rev-vdW-DF2 gives a neutral H interstitial defect in 2H-molybdenum(IV) selenide (simulation box of 24 atoms) a maximum host-atom displacement of 0.050 Å.